Compound & Case & Functional & Remark & lg(k/s⁻¹) for the reaction starting from the adsorbed state, 400 °C \\
\hline
OH-terminated amorphous SiO2 (4.1 OH nm⁻²) & reaction [C2H5O]* + MoCl5 → Cl* + [C2H5O]MoCl4 at a full inhibitor layer of ethanol (bound by EtOH + OH* → C2H5O* + H2O; 3.4 per nm²), less one molecule per cell,, 1.45 nm² supercell, gas pressure 10 Pa & transition-state theory on HSE06-D3(BJ)//r²SCAN+rVV10 & not checked against measurements; one patch of a glass that a learned potential made; the slab has a lower form; with estimated vibrations & 2.3 \\